the gas-phase dissociative electron attachment e⁻ + BH3(NCMe) → BH2(NCMe) + H⁻ (NCMe: acetonitrile) was studied in r2SCAN-D4//ωB97X-D3(BJ) (remark: not checked against measurements), where its thermochemical threshold energy at 0 K equals 2.29 eV.
Within CCSD(T)//ωB97X-D3(BJ), the gas-phase dissociative electron attachment e⁻ + GaH(OMe)2 → GaH(OMe)⁻ + OCH3 (remark: not checked against measurements) is found to have a thermochemical threshold energy at 0 K of 2.47 eV.
the gas-phase dissociative electron attachment e⁻ + SiF3(NMe2) → SiF2(NMe2)⁻ + F was studied in PBE0-D3(BJ)//ωB97X-D3(BJ) (remark: not checked against measurements), where its thermochemical threshold energy at 0 K equals 5.06 eV.
Within PBE0-D3(BJ)//ωB97X-D3(BJ), the dipolar dissociation (DD) channel e⁻ + HfS2 → S⁻ + [HfS]⁺ + e⁻ (gas phase) (remark: not checked against measurements) is found to have a thermochemical threshold energy at 0 K of 10.11 eV.
neutral loss of NiPr2 on electron ionization of gaseous SiH(NiPr2) (products: SiH⁺ + NiPr2 + 2 e⁻) was studied in r2SCAN-D4//ωB97X-D3(BJ) (remark: not checked against measurements), where its thermochemical threshold energy at 0 K equals 12.00 eV.
the gas-phase dissociative electron attachment e⁻ + Ag(O2CH) → Ag⁻ + O2CH was studied in PBE0-D3(BJ)//ωB97X-D3(BJ) (remark: not checked against measurements), where its thermochemical threshold energy at 0 K equals 1.75 eV.
the gas-phase ion-pair formation e⁻ + SiMe2Et → SiMeEt⁺ + CH3⁻ + e⁻ was studied in ωB97M-V//ωB97X-D3(BJ) (remark: not checked against measurements), where its thermochemical threshold energy at 0 K equals 10.15 eV.
Within PBE0-D3(BJ)//ωB97X-D3(BJ), gas-phase dissociative attachment (e + WCl5(AsH3) → AsH3 + WCl5⁻) (remark: not checked against measurements) is found to have a thermochemical threshold energy at 0 K of -2.73 eV.
Within CCSD(T)//ωB97X-D3(BJ), the gas-phase dissociative ionization e⁻ + AlMePh → AlPh + CH3⁺ + 2 e⁻ (remark: not checked against measurements) is found to have a thermochemical threshold energy at 0 K of 11.65 eV.
the electron-induced cleavage of a free Ta(SH)2 molecule into neutral Ta(SH), the SH⁺ fragment ion and 2 outgoing electrons was studied in ωB97M-V//ωB97X-D3(BJ) (remark: not checked against measurements; a ground state's spin is unsure), where its thermochemical threshold energy at 0 K equals 14.38 eV.
Within ωB97M-V//ωB97X-D3(BJ), the loss of O⁻ from OsOF on gas-phase electron attachment to leave neutral OsF (remark: not checked against measurements; includes a large, rough spin-orbit shift) is found to have a thermochemical threshold energy at 0 K of 4.42 eV.
the SiH3CHCH2SiH3⁺ + H + 2e⁻ channel in electron ionization of gaseous (CH2SiH3)2 (parent molecule: 1,4-disilabutane) was studied in r2SCAN-D4//ωB97X-D3(BJ) (remark: not checked against measurements), where its thermochemical threshold energy at 0 K equals 10.93 eV.
Within B2GP-PLYP-D3(BJ)//ωB97X-D3(BJ), fragmentation of a free Sc(OH) molecule into Sc⁺ + OH⁻ by inelastic electron scattering (remark: not checked against measurements) is found to have a thermochemical threshold energy at 0 K of 9.63 eV.
Within ωB97M-V//ωB97X-D3(BJ), dissociative electron ionisation of an isolated OsOCl molecule giving neutral OsO, Cl⁺ and 2 outgoing electrons (remark: not checked against measurements; a ground state's spin is unsure; spin-contaminated; lacks the spin-orbit correction) is found to have a thermochemical threshold energy at 0 K of 17.45 eV.
Within B2GP-PLYP-D3(BJ)//ωB97X-D3(BJ), the electron-induced heterolytic dissociation RuH(CO)2 → RuH(CO)⁻ + CO⁺ in the gas phase (remark: not checked against measurements; a ground state's spin is unsure; spin-contaminated) is found to have a thermochemical threshold energy at 0 K of 14.70 eV.
neutral loss of NH3 on electron ionization of gaseous SiF(NH3) (products: SiF⁺ + NH3 + 2 e⁻) was studied in B2GP-PLYP-D3(BJ)//ωB97X-D3(BJ) (remark: not checked against measurements), where its thermochemical threshold energy at 0 K equals 8.08 eV.
the gas-phase dissociative ionization e⁻ + TiCl(NMe2) → TiCl⁺ + NMe2 + 2 e⁻ was studied in PBE0-D3(BJ)//ωB97X-D3(BJ) (remark: not checked against measurements), where its thermochemical threshold energy at 0 K equals 10.53 eV.
the gas-phase dissociative electron attachment e⁻ + SeF5 → SeF4 + F⁻ was studied in CCSD(T)//ωB97X-D3(BJ) (remark: not checked against measurements), where its thermochemical threshold energy at 0 K equals -2.14 eV.
the gas-phase dissociative electron attachment e⁻ + SiCl3(NMe2) → SiCl2(NMe2)⁻ + Cl was studied in ωB97M-V//ωB97X-D3(BJ) (remark: not checked against measurements), where its thermochemical threshold energy at 0 K equals 2.42 eV.
Within B2GP-PLYP-D3(BJ)//ωB97X-D3(BJ), the gas-phase dissociative electron attachment e⁻ + Ti(OMe)4 → Ti(OMe)3 + OCH3⁻ (remark: not checked against measurements) is found to have a thermochemical threshold energy at 0 K of 2.62 eV.
Within r2SCAN-D4//ωB97X-D3(BJ), the gas-phase dissociative ionization e⁻ + CoMe(CO)2 → CoMe(CO)⁺ + CO + 2 e⁻ (remark: not checked against measurements) is found to have a thermochemical threshold energy at 0 K of 9.33 eV.
the gas-phase dissociative electron attachment e⁻ + AsCl2(OEt) → AsCl2⁻ + OEt was studied in ωB97M-V//ωB97X-D3(BJ) (remark: not checked against measurements; a ground state's spin is unsure; a structure keeps a stray imaginary mode), where its thermochemical threshold energy at 0 K equals 1.36 eV.
Within PBE0-D3(BJ)//ωB97X-D3(BJ), the gas-phase dissociative electron attachment e⁻ + GeCl3(OSiH3) → GeCl3 + SiH3O⁻ (remark: not checked against measurements) is found to have a thermochemical threshold energy at 0 K of 1.06 eV.
Within r2SCAN-D4//ωB97X-D3(BJ), the gas-phase dissociative electron attachment e⁻ + TaEtCl → TaEt⁻ + Cl (remark: not checked against measurements; a ground state's spin is unsure) is found to have a thermochemical threshold energy at 0 K of 4.76 eV.
Within r2SCAN-D4//ωB97X-D3(BJ), the gas-phase dissociative electron attachment e⁻ + SnMeCl → SnCl⁻ + CH3 (remark: not checked against measurements) is found to have a thermochemical threshold energy at 0 K of 0.73 eV.
Within PBE0-D3(BJ)//ωB97X-D3(BJ), the gas-phase dissociative electron attachment e⁻ + TiCl3(NHMe) → TiCl3 + NHMe⁻ (remark: not checked against measurements) is found to have a thermochemical threshold energy at 0 K of 2.87 eV.
Within B2GP-PLYP-D3(BJ)//ωB97X-D3(BJ), the gas-phase ion-pair formation e⁻ + CaMe2 → CaMe⁺ + CH3⁻ + e⁻ (remark: not checked against measurements) is found to have a thermochemical threshold energy at 0 K of 7.56 eV.
the gas-phase dissociative ionization e⁻ + AlMe2(nPr) → AlMe(nPr)⁺ + CH3 + 2 e⁻ was studied in B2GP-PLYP-D3(BJ)//ωB97X-D3(BJ) (remark: not checked against measurements), where its thermochemical threshold energy at 0 K equals 9.35 eV.
the gas-phase dissociative electron attachment e⁻ + SiH2(NEt2)2 → SiH2(NEt2) + NEt2⁻ was studied in B2GP-PLYP-D3(BJ)//ωB97X-D3(BJ) (remark: not checked against measurements), where its thermochemical threshold energy at 0 K equals 3.27 eV.
Within PBE0-D3(BJ)//ωB97X-D3(BJ), the gas-phase DEA channel ZrF(NH2) + e⁻ → ZrF + NH2⁻ (remark: not checked against measurements; a ground state's spin is unsure) is found to have a thermochemical threshold energy at 0 K of 3.91 eV.
the reaction Ru(OAc)3(g) + e⁻ → Ru(OAc)2⁺(g) + OAc⁻(g) + e⁻ was studied in r2SCAN-D4//ωB97X-D3(BJ) (remark: not checked against measurements), where its thermochemical threshold energy at 0 K equals 8.02 eV.
the gas-phase dissociative electron attachment e⁻ + ZrCp2Me → ZrCpMe + Cp⁻ was studied in PBE0-D3(BJ)//ωB97X-D3(BJ) (remark: not checked against measurements), where its thermochemical threshold energy at 0 K equals 2.86 eV.